At the r²SCAN level, interstitial He in Sc2Ru12P7 (P-6) shows a total magnetic moment of the cell with one extra He atom relative to the pristine cell of 0.00 μ_B.